Simulation summary

Ba₂YGaO₅ (P2₁/c, #14); r²SCAN; VB1–VB2 splitting 0.00 eV
Au₂O₂(SO₄) (Pc, #7); r²SCAN; VB1–VB2 splitting 0.00 eV
LiTlSrCl4 (P21/m); r2SCAN+rVV10; VB1–VB2 splitting 0.00 eV
SrYScTe₄ (P2/m, #10); r2SCAN+rVV10; VB1–VB2 splitting 0.04 eV
RaPoO₃ (P2₁/m, #11); r2SCAN+rVV10; VB1–VB2 splitting 0.00 eV
NaTl₂Sc₃F₁₂ (R-3m, #166); r²SCAN; VB1–VB2 splitting 0.02 eV
WSI (F-43m, #216); r²SCAN; VB1–VB2 splitting 0.00 eV
CaPb(CO₃)₂ (R-3, #148); r²SCAN; VB1–VB2 splitting 0.44 eV